Relaxed structures from a DFT study of Cu on Ga's site at the Ga core of the Lomer edge dislocation in GaAs (F-43m)

They can include metastable forms and reference structures, such as a clean host or a free molecule. Learned potentials proposed many of the starting structures, and made any amorphous part.

The defect in the dipole's cell (As280CuGa279, charge +1, net moment 1 μB), relaxed in r2SCAN:
560
Lattice="19.9079 -20.1493 -2.0116 19.9108 20.1493 1.9971 0 0 16.0337" pbc="T T T"
Ga 19.946 -18.003 -0.008
As 22.04 -16.563 -0.01
As 18.07 -16.511 -0.009
Ga 24.43 -12.281 -0.011
Ga 20.438 -12.248 -0.011
Ga 16.546 -12.142 -0.008
Ga 12.631 -11.979 -0.007
As 26.508 -10.881 -0.011
As 18.53 -10.751 -0.011
As 22.452 -10.812 -0.011
As 10.615 -10.673 -0.007
As 14.638 -10.678 -0.008
Ga 8.636 -6.677 -0.007
Ga 12.604 -6.678 -0.003
Ga 16.506 -6.568 -0.007
Ga 20.372 -6.479 -0.009
Ga 24.378 -6.469 -0.011
Ga 28.467 -6.378 -0.012
Ga 32.579 -6.38 -0.013
As 10.621 -5.36 -0.001
As 6.721 -5.236 0.009
As 14.509 -5.23 0.003
As 18.36 -5.04 -0.007
As 22.319 -5.028 -0.01
As 26.356 -4.976 -0.012
As 34.69 -4.978 -0.013
As 30.523 -4.856 -0.012
Ga 5.537 -0.82 0.008
Ga 15.692 -0.827 -0.006
Ga 1.531 -0.744 0
Ga 19.696 -0.745 -0.008
Ga 23.73 -0.701 -0.01
Ga 37.318 -0.7 -0.015
Ga 27.819 -0.622 -0.012
Ga 33.228 -0.622 -0.013
Ga 9.416 -1.172 0.062
Ga 11.843 -1.224 0.071
As 19.549 -19.404 1.996
Ga 18.289 -15.095 1.995
Ga 22.254 -15.138 1.994
As 20.325 -13.671 1.994
As 24.342 -13.734 1.994
As 16.475 -13.518 1.997
Ga 18.533 -9.363 1.996
Ga 22.456 -9.368 1.994
Ga 26.499 -9.391 1.993
Ga 30.523 -9.401 1.992
Ga 10.616 -9.335 1.999
Ga 14.629 -9.335 1.997
As 8.606 -8.018 1.997
As 12.624 -8.019 2
As 16.58 -7.936 1.997
As 20.472 -7.902 1.995
As 24.463 -7.929 1.993
As 28.51 -7.875 1.992
Ga 10.613 -4.031 2.007
Ga 6.834 -3.861 2.006
Ga 14.396 -3.866 2.002
Ga 18.166 -3.629 1.997
Ga 22.133 -3.598 1.994
Ga 26.221 -3.521 1.993
Ga 34.825 -3.522 1.991
Ga 30.523 -3.362 1.992
As 8.786 -2.516 2.008
As 12.441 -2.525 2.034
As 5.11 -2.215 2.006
As 16.116 -2.215 1.999
As 20.051 -2.15 1.996
As 24.06 -2.119 1.994
As 36.987 -2.119 1.989
As 28.223 -2.025 1.993
As 32.824 -2.025 1.991
Ga 8.182 1.929 2.014
Ga 13.052 1.919 2.006
Ga 4.05 2.103 2.005
Ga 17.182 2.097 1.997
Ga 21.193 2.144 1.995
Ga 25.13 2.203 1.994
Ga 35.921 2.205 1.989
Ga 28.794 2.679 1.992
Ga 32.26 2.683 1.991
As 10.613 3.112 2.002
As 6.236 3.475 2.003
As 14.994 3.469 2
As 19.098 3.582 1.996
As 23.069 3.635 1.995
As 26.771 3.93 1.993
As 34.282 3.934 1.991
As 30.525 4.278 1.992
Ga 8.597 7.725 2.001
Ga 12.63 7.719 1.999
Ga 16.704 7.858 1.994
Ga 20.699 7.894 1.994
Ga 24.595 8.003 1.993
Ga 28.511 8.169 1.991
As 10.615 9.244 1.999
As 14.627 9.262 1.997
As 18.684 9.329 1.995
As 22.608 9.391 1.994
As 26.502 9.468 1.992
Ga 24.632 13.575 1.996
Ga 16.759 13.676 1.997
Ga 20.764 13.665 1.997
As 18.818 15.118 1.997
As 22.779 15.105 1.998
Ga 19.946 -18.003 3.999
As 22.039 -16.562 3.999
As 18.07 -16.511 4
Ga 20.44 -12.251 3.999
Ga 24.431 -12.281 3.998
Ga 16.545 -12.142 4.001
Ga 12.631 -11.979 4.002
As 26.509 -10.882 3.997
As 18.532 -10.755 4
As 22.452 -10.813 3.999
As 10.614 -10.675 4.003
As 14.638 -10.678 4.002
Ga 8.627 -6.682 4.004
Ga 12.6 -6.677 4.002
Ga 16.504 -6.568 4.001
Ga 20.372 -6.479 3.999
Ga 24.379 -6.469 3.997
Ga 28.467 -6.378 3.996
Ga 32.579 -6.38 3.996
As 10.61 -5.372 4.004
As 6.723 -5.228 4.004
As 14.508 -5.23 4.002
As 18.358 -5.04 4
As 22.32 -5.029 3.999
As 26.356 -4.976 3.997
As 34.69 -4.977 3.995
As 30.524 -4.856 3.996
Ga 9.397 -1.228 4.004
Ga 11.829 -1.226 4.003
Ga 5.545 -0.816 4.006
Ga 15.682 -0.822 4.001
Ga 1.532 -0.743 4.006
Ga 19.695 -0.745 4
Ga 23.73 -0.7 3.998
Ga 37.318 -0.699 3.994
Ga 27.819 -0.622 3.997
Ga 33.228 -0.622 3.995
As 7.743 0.533 4.005
As 13.483 0.532 4.003
As 3.669 0.698 4.007
As 17.557 0.694 4
As 21.588 0.744 3.999
As 25.624 0.816 3.999
As 35.426 0.818 3.993
As 29.285 1.341 3.996
As 31.771 1.347 3.995
Ga 10.612 4.642 4.003
Ga 6.399 4.92 4.005
Ga 14.829 4.915 4.002
Ga 18.884 5.005 4
Ga 22.851 5.051 3.999
Ga 26.68 5.303 3.997
Ga 34.372 5.307 3.994
Ga 30.526 5.577 3.996
As 8.579 6.219 4.004
As 12.649 6.214 4.003
As 16.794 6.409 4.002
As 20.813 6.474 4
As 24.666 6.629 3.998
As 28.516 6.836 3.996
As 32.535 6.838 3.994
Ga 14.638 10.752 4.002
Ga 18.68 10.773 4.002
Ga 22.605 10.783 3.999
Ga 26.513 10.813 3.995
As 16.674 12.216 4.002
As 20.665 12.242 4.001
As 24.56 12.211 4
As 12.628 12.272 4.003
Ga 19.004 16.55 4.001
Ga 22.97 16.52 4.001
As 21.086 18 4
As 19.549 -19.403 6.004
Ga 18.29 -15.095 6.004
Ga 22.255 -15.139 6.003
As 20.326 -13.672 6.005
As 24.344 -13.736 6.003
As 16.476 -13.518 6.006
Ga 18.534 -9.363 6.005
Ga 22.456 -9.368 6.003
Ga 26.499 -9.392 6.001
Ga 30.523 -9.401 6
Ga 10.616 -9.335 6.007
Ga 14.629 -9.334 6.006
As 8.606 -8.019 6.01
As 12.624 -8.019 6.005
As 16.581 -7.936 6.005
As 20.472 -7.901 6.004
As 24.463 -7.929 6.002
As 28.51 -7.875 6.001
Ga 10.613 -4.031 6.001
Ga 6.834 -3.861 6.003
Ga 14.396 -3.866 6.002
Ga 18.166 -3.629 6.003
Ga 22.133 -3.598 6.003
Ga 26.221 -3.521 6.001
Ga 34.825 -3.522 5.999
Ga 30.523 -3.362 6
As 8.786 -2.516 6
As 12.441 -2.525 5.971
As 5.11 -2.215 6.006
As 16.116 -2.215 6.003
As 20.051 -2.15 6.003
As 24.06 -2.119 6.002
As 36.987 -2.119 5.998
As 28.223 -2.025 6.001
As 32.824 -2.024 5.999
Ga 8.182 1.929 5.997
Ga 13.051 1.92 5.998
Ga 4.049 2.104 6.008
Ga 17.182 2.097 6.003
Ga 21.193 2.144 6.003
Ga 25.13 2.204 6.003
Ga 35.921 2.206 5.997
Ga 28.794 2.679 6.001
Ga 32.26 2.684 5.999
As 10.613 3.112 6.005
As 6.236 3.475 6.007
As 14.994 3.468 6.004
As 19.098 3.582 6.004
As 23.069 3.635 6.003
As 26.771 3.931 6.001
As 34.282 3.935 5.999
As 30.525 4.278 6
Ga 8.598 7.725 6.007
Ga 12.63 7.72 6.007
Ga 16.704 7.858 6.009
Ga 20.699 7.894 6.005
Ga 24.596 8.006 6.002
Ga 28.51 8.168 6.001
As 10.615 9.244 6.008
As 14.628 9.262 6.007
As 18.684 9.329 6.008
As 22.607 9.391 6.004
As 26.504 9.471 6.002
Ga 24.637 13.583 6.002
Ga 16.759 13.676 6.006
Ga 20.765 13.667 6.005
As 18.818 15.118 6.005
As 22.779 15.107 6.004
Ga 9.416 -1.173 7.947
Ga 11.844 -1.225 7.935
Ga 19.948 -18.003 8.007
As 22.044 -16.564 8.008
As 18.072 -16.511 8.008
Ga 24.431 -12.282 8.007
Ga 20.438 -12.248 8.009
Ga 16.546 -12.142 8.01
Ga 12.631 -11.979 8.011
As 26.509 -10.882 8.006
As 18.53 -10.751 8.012
As 22.452 -10.813 8.007
As 10.615 -10.673 8.013
As 14.638 -10.678 8.01
Ga 8.637 -6.677 8.014
Ga 12.604 -6.677 8.008
Ga 16.506 -6.568 8.008
Ga 20.372 -6.478 8.007
Ga 24.378 -6.469 8.006
Ga 28.467 -6.378 8.005
Ga 32.579 -6.38 8.004
As 10.621 -5.36 8.01
As 6.722 -5.235 8
As 14.51 -5.231 8.001
As 18.359 -5.04 8.008
As 22.319 -5.028 8.007
As 26.356 -4.976 8.005
As 34.69 -4.977 8.003
As 30.523 -4.856 8.004
Ga 5.537 -0.819 8.004
Ga 15.692 -0.828 8.008
Ga 1.531 -0.744 8.013
Ga 19.696 -0.745 8.008
Ga 23.73 -0.7 8.007
Ga 37.318 -0.7 8.002
Ga 27.819 -0.622 8.005
Ga 33.228 -0.622 8.003
As 7.731 0.543 8.001
As 13.494 0.531 7.996
As 3.669 0.699 8.013
As 17.559 0.695 8.006
As 21.588 0.744 8.007
As 25.624 0.816 8.007
As 35.426 0.818 8.001
As 29.285 1.341 8.005
As 31.771 1.347 8.004
Ga 10.612 4.646 8.003
Ga 6.402 4.918 8.011
Ga 14.821 4.896 8.016
Ga 18.881 5.002 8.01
Ga 22.85 5.05 8.008
Ga 26.68 5.303 8.006
Ga 34.372 5.307 8.004
Ga 30.526 5.577 8.004
As 8.578 6.22 8.011
As 12.649 6.212 8.011
As 16.787 6.4 8.014
As 20.81 6.471 8.01
As 24.665 6.628 8.006
As 28.515 6.836 8.006
As 32.535 6.838 8.004
Ga 14.637 10.752 8.012
Ga 18.681 10.775 8.011
Ga 22.606 10.784 8.008
Ga 26.513 10.813 8.008
As 16.674 12.216 8.011
As 20.665 12.243 8.009
As 24.56 12.212 8.005
As 12.628 12.272 8.011
Ga 19.004 16.55 8.009
Ga 22.97 16.52 8.006
As 21.086 18 8.007
As 8.807 -2.559 9.915
As 12.427 -2.471 9.929
As 19.55 -19.403 10.013
Ga 18.29 -15.095 10.013
Ga 22.257 -15.14 10.012
As 20.327 -13.673 10.012
As 24.346 -13.738 10.011
As 16.476 -13.518 10.014
Ga 18.527 -9.355 10.016
Ga 22.454 -9.367 10.011
Ga 26.498 -9.392 10.01
Ga 30.522 -9.401 10.009
Ga 10.619 -9.333 10.018
Ga 14.63 -9.333 10.013
As 8.607 -8.019 10.016
As 12.626 -8.014 10.015
As 16.574 -7.924 10.02
As 20.47 -7.9 10.012
As 24.462 -7.929 10.01
As 28.51 -7.876 10.009
Ga 10.659 -4.047 10.035
Ga 6.81 -3.887 10.006
Ga 14.371 -3.843 9.983
Ga 18.163 -3.629 10.011
Ga 22.131 -3.598 10.011
Ga 26.221 -3.521 10.01
Ga 34.825 -3.522 10.008
Ga 30.523 -3.363 10.009
As 5.111 -2.216 10.01
As 16.116 -2.215 10.013
As 20.049 -2.15 10.012
As 24.058 -2.119 10.011
As 36.988 -2.119 10.006
As 28.222 -2.025 10.009
As 32.824 -2.024 10.008
Ga 8.213 1.942 9.975
Ga 13.03 1.863 10.019
Ga 4.057 2.105 10.011
Ga 17.174 2.089 10.014
Ga 21.19 2.142 10.012
Ga 25.129 2.203 10.011
Ga 35.922 2.205 10.006
Ga 28.794 2.678 10.009
Ga 32.26 2.683 10.008
As 10.614 3.117 10.008
As 14.974 3.439 10.022
As 6.247 3.471 10.018
As 19.092 3.578 10.014
As 23.067 3.634 10.012
As 26.77 3.93 10.01
As 34.283 3.934 10.007
As 30.525 4.278 10.008
Ga 8.598 7.725 10.015
Ga 12.628 7.717 10.016
Ga 16.703 7.856 10.016
Ga 20.698 7.894 10.013
Ga 24.594 8.003 10.011
Ga 28.511 8.169 10.01
As 10.615 9.243 10.016
As 14.626 9.26 10.016
As 18.683 9.328 10.015
As 22.607 9.391 10.012
As 26.502 9.468 10.011
Ga 24.633 13.576 10.009
Ga 16.758 13.676 10.015
Ga 20.764 13.666 10.013
As 18.818 15.118 10.013
As 22.78 15.106 10.009
Ga 19.948 -18.003 12.018
As 22.044 -16.564 12.016
As 18.072 -16.512 12.016
Ga 24.431 -12.282 12.015
Ga 20.439 -12.248 12.016
Ga 16.545 -12.141 12.018
Ga 12.632 -11.98 12.019
As 26.509 -10.882 12.014
As 18.53 -10.753 12.017
As 22.452 -10.813 12.014
As 10.615 -10.675 12.02
As 14.638 -10.677 12.018
Ga 8.629 -6.683 12.02
Ga 12.625 -6.675 12.019
Ga 16.481 -6.542 12.017
Ga 20.368 -6.477 12.016
Ga 24.377 -6.469 12.014
Ga 28.466 -6.378 12.013
Ga 32.579 -6.38 12.012
As 10.624 -5.377 12.021
As 6.726 -5.227 12.021
As 14.491 -5.18 12.018
As 18.355 -5.037 12.017
As 22.317 -5.028 12.015
As 26.355 -4.976 12.014
As 34.69 -4.978 12.012
As 30.523 -4.856 12.013
Cu 12.349 -1.583 12.02
Ga 8.868 -1.478 12.021
Ga 5.5 -0.834 12.023
Ga 15.669 -0.83 12.018
Ga 1.527 -0.748 12.023
Ga 19.691 -0.747 12.016
Ga 23.728 -0.701 12.015
Ga 37.318 -0.7 12.01
Ga 27.819 -0.622 12.014
Ga 33.228 -0.622 12.012
As 13.431 0.464 12.02
As 7.74 0.601 12.022
As 3.663 0.71 12.023
As 17.549 0.687 12.017
As 21.584 0.742 12.016
As 25.622 0.815 12.015
As 35.427 0.818 12.01
As 29.285 1.34 12.013
As 31.771 1.346 12.012
Ga 10.607 4.641 12.02
Ga 6.406 4.918 12.022
Ga 14.82 4.894 12.018
Ga 18.88 5.001 12.017
Ga 22.849 5.049 12.016
Ga 26.679 5.302 12.014
Ga 34.373 5.306 12.012
Ga 30.526 5.576 12.013
As 8.579 6.22 12.021
As 12.647 6.208 12.02
As 16.786 6.398 12.018
As 20.81 6.471 12.017
As 24.664 6.627 12.015
As 28.515 6.835 12.014
As 32.535 6.837 12.012
Ga 14.637 10.752 12.019
Ga 18.68 10.774 12.018
Ga 22.606 10.783 12.016
Ga 26.513 10.812 12.015
As 16.674 12.215 12.019
As 20.665 12.243 12.016
As 24.561 12.212 12.015
As 12.628 12.272 12.02
Ga 19.004 16.548 12.017
Ga 22.967 16.514 12.014
As 21.088 18 12.015
As 19.549 -19.404 14.021
Ga 18.29 -15.095 14.021
Ga 22.255 -15.139 14.021
As 20.326 -13.672 14.019
As 24.344 -13.736 14.018
As 16.475 -13.518 14.022
Ga 18.527 -9.355 14.018
Ga 22.454 -9.367 14.019
Ga 26.498 -9.392 14.018
Ga 30.523 -9.401 14.017
Ga 10.62 -9.333 14.022
Ga 14.63 -9.333 14.023
As 8.607 -8.019 14.025
As 12.627 -8.015 14.023
As 16.574 -7.924 14.016
As 20.47 -7.9 14.02
As 24.462 -7.929 14.018
As 28.51 -7.876 14.017
Ga 10.657 -4.048 14.008
Ga 6.809 -3.888 14.037
Ga 18.163 -3.63 14.022
Ga 22.131 -3.598 14.02
Ga 26.221 -3.521 14.018
Ga 34.825 -3.522 14.016
Ga 30.523 -3.363 14.017
As 5.111 -2.216 14.035
As 16.116 -2.215 14.023
As 20.049 -2.15 14.021
As 24.058 -2.119 14.019
As 36.988 -2.119 14.015
As 28.222 -2.025 14.018
As 32.824 -2.025 14.016
Ga 13.031 1.864 14.02
Ga 4.057 2.104 14.036
Ga 17.175 2.089 14.02
Ga 21.19 2.142 14.02
Ga 25.129 2.203 14.02
Ga 35.922 2.205 14.014
Ga 28.793 2.678 14.017
Ga 32.26 2.683 14.016
As 10.614 3.117 14.033
As 14.975 3.44 14.016
As 6.248 3.471 14.026
As 19.092 3.577 14.02
As 23.066 3.634 14.02
As 26.77 3.929 14.018
As 34.283 3.933 14.016
As 30.525 4.277 14.017
Ga 8.598 7.725 14.027
Ga 12.628 7.717 14.023
Ga 16.703 7.856 14.021
Ga 20.698 7.894 14.02
Ga 24.595 8.004 14.019
Ga 28.511 8.168 14.018
As 10.615 9.243 14.024
As 14.626 9.26 14.023
As 18.683 9.328 14.021
As 22.607 9.39 14.019
As 26.503 9.468 14.018
Ga 24.634 13.579 14.019
Ga 16.758 13.676 14.023
Ga 20.764 13.665 14.021
As 18.819 15.118 14.021
As 22.779 15.106 14.02
Ga 14.372 -3.843 14.054
As 8.805 -2.559 14.128
As 12.427 -2.472 14.112
Ga 8.213 1.942 14.069
As 7.73 0.543 16.044
As 13.494 0.531 16.043
As 3.669 0.699 16.034
As 17.56 0.695 16.027
As 21.588 0.743 16.024
As 25.624 0.815 16.024
As 35.426 0.818 16.018
As 29.285 1.341 16.022
As 31.771 1.346 16.021
Ga 10.612 4.646 16.038
Ga 6.402 4.918 16.033
Ga 14.821 4.897 16.021
Ga 18.881 5.002 16.024
Ga 22.849 5.049 16.024
Ga 26.68 5.302 16.022
Ga 34.373 5.306 16.02
Ga 30.526 5.576 16.021
As 8.578 6.22 16.031
As 12.649 6.212 16.028
As 16.787 6.4 16.023
As 20.81 6.471 16.024
As 24.664 6.627 16.022
As 28.515 6.835 16.022
As 32.535 6.837 16.02
Ga 14.637 10.752 16.027
Ga 18.681 10.775 16.025
Ga 22.606 10.783 16.023
Ga 26.513 10.812 16.022
As 16.674 12.215 16.027
As 20.665 12.243 16.025
As 24.561 12.212 16.023
As 12.628 12.272 16.028
Ga 19.004 16.548 16.026
Ga 22.966 16.513 16.027
As 21.088 17.999 16.026
